Computed values

Ti6C3ON2 [C2/m]; r2SCAN meta-GGA; position of the reflectivity dip 540 nm; reflectance R(λ_dip) 28 %